compound & symmetry & theory & remark & formation energy per atom [eV per atom] \\
\hline
Ca1 P4 Pd2 & #139 & DFT-r2SCAN & - & -0.64 \\
Ba1 Li2 O4 Ti1 & #121 & RPA@r²SCAN & - & -2.84 \\
Hf1 Li1 Rh1 Si1 & #216 & DFT-HSE06 & - & -0.94 \\
Rh2 W1 & #71 & LDA+SOC & - & -0.19 \\
In2 S2 Sn1 Te3 & #1 & PBEsol+D3 & doubtful: it includes the strain energy of another functional's geometry & -0.22 \\
Al1 As2 In2 N1 & #156 & rev-vdW-DF2 & - & -0.18 \\
ordered Ga$_{0.25}$Al$_{0.75}$As$_{0.75}$P$_{0.25}$ & #160 & DFT-PBEsol & - & -0.43 \\
CuAgCdGeS3Se & P1 & SCAN & doubtful: it includes the strain energy of another functional's geometry & -0.44 \\
Nb2 Sb1 Ti1 & #40 & DFT-r2SCAN & - & -0.38 \\
CoAg7 & I4/mmm & optB86b-vdW & not the ground state; doubtful: it includes the strain energy of another functional's geometry & 0.18 \\
Cu3 S4 V1 & #215 & DFT-HSE06 & - & -0.56 \\
Br1 Cl1 F4 Hf1 K2 & #8 & DFT-r2SCAN & - & -3.16 \\
MoIrSi & Imma & DFT-HSE06 & - & -0.36 \\
Ag1 Au1 Sc1 Y1 & #216 & optB88-vdW & - & -0.62 \\
C1 Ti2 V1 & #194 & DFT-HSE06 & - & -0.39 \\
Al3 In4 Sb7 & #160 & r²SCAN+D3(BJ)-ATM+SOC & - & -0.21 \\
ordered Ca$_2$MgSb$_{1.5}$As$_{0.5}$ & #8 & WC & - & -0.99 \\
Bi1 Co2 K3 O6 & #12 & DFT-r2SCAN & not the ground state & -1.32 \\
Hf2 Sc1 Zr2 & #12 & rev-vdW-DF2 & - & 0.05 \\
Cd1 In2 O6 Sn1 & #146 & DFT-PBEsol & - & -1.55 \\
Fe1 Ga1 Ir1 Sc1 & #216 & MACE-MPA-0 (machine-learned potential) & - & -0.48 \\
Al1 La2 Lu1 O6 & #14 & DFT-r2SCAN & - & -3.66 \\
TiV3NiZn & I4/mmm & DFT-r2SCAN & - & -0.07 \\
Ag2ZnBr4 & I-4 & DFT-r2SCAN & - & -0.80 \\